DFT results

## V2CrFe [P4/mmm]
r2SCAN results
magnitude of the Cr quadrupole coupling constant: 6.57 MHz
highest pure quadrupole resonance frequency of chromium: 3.29 MHz
principal component of the electric field gradient at the iron site: -2.09 ×10²¹ V/m²
EFG asymmetry (Fe): 0.00

## NaTaN2 [R-3m]
r2SCAN results
mean atoms-in-molecules (AIM) basin volume for Na: 7.9 Å3
mean atoms-in-molecules (AIM) basin volume for Ta: 9.8 Å3
mean atoms-in-molecules (AIM) basin volume for N: 14.9 Å3

## GdMnFeGe2 [I-4m2]
r2SCAN results
average volume per atom: 17 A^3/atom

## AsI3F6 [P-1]
r2SCAN+rVV10 results
elastic modulus c11: 18.5 GPa
elastic modulus c12: 14.3 GPa
elastic modulus c13: 8.2 GPa
elastic modulus c22: 24.4 GPa
elastic modulus c23: 9.0 GPa
elastic modulus c33: 35.9 GPa

## C20H16Cl2N4O8Pt [P-1]
r2SCAN+rVV10 results
elastic modulus c11: 27.8 GPa
elastic modulus c12: 16.8 GPa
elastic modulus c13: 14.1 GPa
elastic modulus c22: 26.9 GPa
elastic modulus c23: 17.0 GPa
elastic modulus c33: 25.7 GPa

## CsAgTeF6 [P1]
r2SCAN results
mean net atomic charge of Cs from Bader analysis: 0.94 e
mean net atomic charge of Ag from Bader analysis: 0.77 e
mean net atomic charge of Te from Bader analysis: 2.76 e
mean net atomic charge of F from Bader analysis: -0.74 e

## BaPt2Sb2 [C2/m]
r2SCAN+rVV10 results
mean atoms-in-molecules (AIM) basin volume for Ba: 26.3 Å3
mean atoms-in-molecules (AIM) basin volume for Pt: 24.3 Å3
mean atoms-in-molecules (AIM) basin volume for Sb: 25.4 Å3

## Sc2AgS [Cmcm]
r2SCAN results
Sc 3d contribution to N(EF) in states per eV per Sc atom: 0.76
Ag 4d contribution to N(EF) in states per eV per Ag atom: 0.052
S 3p contribution to N(EF) in states per eV per S atom: 0.045

## KMnAsCl6 [P312]
r2SCAN+U+rVV10 shifted to the HSE06 gap results
photon energy hν at the 1 per micron onset of direct absorption: 4.44 eV
theoretical absorption onset energy minus bandgap: 0.07 eV
photon energy hν at the 10 per micron onset of direct absorption: 4.53 eV
α at 589 nm (direct transitions only): 0.00 per μm
ideal solar cell efficiency η (thickness L = 0.5 μm, direct absorption): 0.0 %

## C11H11NOS2 [P-1]
r2SCAN+rVV10 results
2p orbital population per C atom (occupied states): 2.7
band center ε_2p − E_VBM of occupied C states: -5.75 eV
1s orbital population per H atom (occupied states): 0.6
band center ε_1s − E_VBM of occupied H states: -6.42 eV
2p orbital population per O atom (occupied states): 4.1
band center ε_2p − E_VBM of occupied O states: -5.46 eV

## Zn3In4 [P6/mmm]
r2SCAN results
ρλ along the worst axis: 10.3 ×10⁻¹⁶ Ω m²

## TlCuAsBr6 [C2]
r2SCAN+rVV10 results
effective electron mass at 19° to the a* axis: 4.0 m_0
effective electron mass in the b direction: 4.5 m_0
electron effective mass along a direction 19° from [001]: 7.5 m_0

## Ti3CoAl3Si2 [P-62m]
r2SCAN results
⟨ε2^inter⟩ (800–2500 nm): 31

## La2GdMg3Ir2Pd [Amm2]
r2SCAN results
4f orbital population per Gd atom (occupied states): 7.1
Gd 4f-band center vs. EF (occupied states): -5.30 eV
5d orbital population per Ir atom (occupied states): 8.2
Ir 5d-band center vs. EF (occupied states): -2.38 eV
4d orbital population per Pd atom (occupied states): 9.5
Pd 4d-band center vs. EF (occupied states): -3.40 eV

## Hf2Co3Ru [R-3m]
r2SCAN results
mean atoms-in-molecules (AIM) basin volume for Hf: 13.7 Å3
mean atoms-in-molecules (AIM) basin volume for Ru: 18.6 Å3
mean atoms-in-molecules (AIM) basin volume for Co: 13.4 Å3

## CrPt6Cu5 [Immm]
r2SCAN results
Cr 3d contribution to N(EF) in states per eV per Cr atom: 1.16
Pt 5d contribution to N(EF) in states per eV per Pt atom: 0.49
Cu 3d contribution to N(EF) in states per eV per Cu atom: 0.26

## ScCu5Al7 [Imm2]
r2SCAN results
L*: 83
CIELAB a*: 1
b* value: 0.00
metric chroma C*ab: 1

## Dy4CrGa12 [Im-3m]
r2SCAN results
net magnetisation without the 4f contribution: 3.13 μB per formula unit
magnetization excluding 4f moments: 0.12 T
Fermi-level spin polarization in percent (4f moments excluded): -11

## Na2CrSe3 [C2/m]
r2SCAN results
average volume per atom: 22 A^3/atom

## KSrInTe3 [Cmcm]
r2SCAN+rVV10 results
formation energy relative to the convex hull: 53 meV atom⁻¹
cohesive energy of the solid: 3.39 eV/atom
ρ_calc: 4.60 g cm⁻³
DFT+SOC formation energy: -1.210 eV/atom

## Tl4CaCd3F12 [Im-3m]
r2SCAN results
average volume per atom: 17 A^3/atom

## TiV3Pd12 [P4/mmm]
r2SCAN results
Ti 3d contribution to N(EF) in states per eV per Ti atom: 0.44
V 3d contribution to N(EF) in states per eV per V atom: 1.17
Pd 4d contribution to N(EF) in states per eV per Pd atom: 0.22

## Ti4InC2 [R-3m]
r2SCAN results
interband contribution to ε2 at 3 eV: 16
interband contribution to ε2 at 5 eV: 8.3

## La2PdCu3As4 [P-4m2]
r2SCAN results
ρλ along the worst axis: 58.1 ×10⁻¹⁶ Ω m²